Simulation summary

With GGA-PBEsol, we obtain for the band of the umbrella of CH3 bonded to Si (3 modes per cell) at the reacting site after the step SiMe3Cl → SiMe3* + Cl* on clean (100) face of silicon with p(2×2)-ordered buckled dimers (slab model with a cell area of 1.2 nm²) (remark: the product may have lower forms) a mean harmonic wavenumber weighted by IR intensity of 1195 cm-1.